DFT results

Formula & Case & Method & Remark & Result \\
\hline
lithium and phosphorus co-doped zinc blende GaN, 12.5 at.% Li and 12.5 at.% P on the cation sublattice & cell and ions relaxed to zero stress, single Ga$_{36}$Li$_6$P$_6$N$_{48}$ SQS cell & r2SCAN+rVV10 & - & crystal volume per cation-sublattice site 21.79 Å3 \\
amorphous 2:3:1 indium-gallium-zinc oxide & O atom (bonded to 1 In, 2 Ga and 1 Zn at 1.91 to 2.15 Å), no defects, quench #5 & LAK on r2SCAN geometries & such values missed their lab check; a learned potential made the glass & ¹⁷O NMR quadrupolar coupling parameter C_Q -2.20 MHz \\